DFT results

According to r2SCAN with semicore states, a Ga atom (bonded to 6 O at 1.91 to 2.10 Å) in amorphous form of Ga2O3 (defect-free, quenched sample 1) (remark: such values missed their lab check; a learned potential made the glass) has a quadrupole coupling C_Q of ⁷¹Ga of 8.0 MHz.

At the HISS + one-dimensional multiphonon theory with HSE06 coupling level, interstitial ruthenium (Ru_i) in baddeleyite-type hafnium oxide (net spin 0 μB at charge 0 and 1 μB at charge -1, in a metastable form at charge -1) (remark: one charge is never the lowest (negative U); near or past the s-wave limit, so it only shows fast capture; such values missed their lab check badly, and real capture can be far faster) shows a direct multiphonon capture cross-section at 300 K (electron capture at charge 0) of 3e-14 cm².

Experiment gives CuAl2 (I4/mcm) a formation enthalpy of -9.75 kcal/mol (298 K). According to PBEsol on rescaled r2SCAN geometries, CuAl2 in I4/mcm has a formation energy of -0.17 eV/atom.

At the transition-state theory on optB88-vdW//r2SCAN+rVV10 level, the reaction O-H* + Ru(EtCp)2 → O-Ru(EtCp)* + EtCpH (Ru(EtCp)2 = bis(ethylcyclopentadienyl)ruthenium) at a full inhibitor layer of tris(dimethylamino)(methyl)silane (bound by SiMe(NMe2)3 + H* → SiC5H15N2* + C2H7N; 1.4 per nm²) on amorphous SiO2 with 4.1 OH per nm² (1.45 nm² cell, gas at 10 Pa) (remark: not checked against measurements; one patch of a glass that a learned potential made; the product can fall back, so it assumes a further step that takes 1 s; the slab has a lower form; with estimated vibrations) shows a log10 of the net rate per site in s⁻¹, ignoring competing reactions (150 °C) of -20.6, a log10 of the net rate per site in s⁻¹, ignoring competing reactions (250 °C) of -17.0 and a log10 of the net rate per site in s⁻¹, ignoring competing reactions (350 °C) of -14.3.

According to r2SCAN meta-GGA, a Zn atom (bonded to 4 O; 3.06 Å from the defect) at interstitial H (charge -1; as H on metal; nearest metals In at 1.8 Å, In at 2.1 Å, In at 2.7 Å, Zn at 3.1 Å and Zn at 3.4 Å) in amorphous oxide of In and Zn in the atomic ratio 2:1 (remark: such values missed their lab check; a learned potential made the glass; usually not the lowest form at this charge) has a quadrupole coupling C_Q of ⁶⁷Zn of 20.1 MHz and a field-gradient asymmetry η of 0.78.

At the RPBE//rev-vdW-DF2 level, the reaction NH2* + O* → NH* + OH* on Co(0001) (remark: not checked against measurements) shows a reaction energy (each species adsorbed separately) of -0.05 eV.

At the LAK + Landauer transport level, the fcc Cu(001) / Si-terminated C11b MoSi2(001) junction (listed from the bottom up, matched at 8:5 surface cells, strained by up to 0.1%, each crystal's close-packed rows turned from the last one's by 18°) (remark: the same calculation in r2SCAN missed its lab check on sharp joins of pure metals; an idealized interface; sensitive to the cell, as the crystal has few channels) shows a specific resistance of 42.2 fΩ m², a mean electron reflection probability (incident from the lower Cu) of 98.1 %, a mean electron reflection probability (incident from the upper MoSi2) of 79.8 % and a Landauer conductance per area of 0.02108 ×10¹⁵ S/m².

At the HISS level, nitrogen incorporated in place of oxygen in the amorphous InGaZnO4 network (at an O site originally bonded to Ga at 1.89 Å, Ga at 1.89 Å, In at 2.20 Å, Fermi level at the conduction band minimum, against ½N2 and ½O2) (remark: a learned potential made the glass; not checked against measurements, and a related check on crystals missed; a single hole may be bound too weakly; one site in one model) shows a formation energy (charge 0) of 4.42 eV.

According to r2SCAN+rVV10, a single Mo atom adsorbed on clean ZrN(100) (remark: the program warned about an electronic state) has a distance to the nearest N atom (at its lowest site) of 1.96 Å, a height above the clean surface's outermost atom (at its lowest site) of 1.74 Å, a Bader charge (at its lowest site) of -0.52 e and a magnitude of its Hirshfeld spin moment (at its lowest site) of 0.84 μB.

According to scalar-relativistic Hartree-Fock, an isolated pair of neutral Pt and Au atoms (lowest electronic state found, head-on collision, by centre-of-mass energy) (remark: not checked against measurements; lacks spin-orbit coupling, which matters here) has a distance of closest approach (at 1 eV) of 2.158 Å, a distance of closest approach (at 3 eV) of 2.026 Å, a distance of closest approach (at 10 eV) of 1.810 Å, a distance of closest approach (at 30 eV) of 1.568 Å and a distance of closest approach (at 100 eV) of 1.281 Å.

According to r2SCAN on HSE06 geometries, the hydrogen-hydrogen pair (H_i–H_i) in aluminum nitride (AlN) (charge -1, spin 1/2, about C3v symmetry, nucleus: Al with 4 N at 1.87 to 1.90 Å, 3.67 Å from the atom with the most spin, mean of 3 alike) (remark: this charge is never the stable one; the isotropic part lacks core polarization) has an isotropic ²⁷Al hyperfine coupling a of 3.71 MHz and an axial ²⁷Al hyperfine coupling b (A∥ = a + 2b) of 0.43 MHz.

At the rev-vdW-DF2//r2SCAN+rVV10 level, the reaction Cl* + SiMe3* → SiMe3Cl (ligand's removal by a reducing agent's fragment; following SiMe3Cl → SiMe3* + Cl*; the grafted Si is bonded to one Pt of the surface) on bare Pt(111) facet (1.07 nm² cell) (remark: not checked against measurements; its electronic state is in doubt) shows a reaction energy (to the separated products) of 1.06 eV, a reaction energy (to the adsorbed products, before desorption) of 0.45 eV and a desorption energy of the gaseous product of 0.61 eV.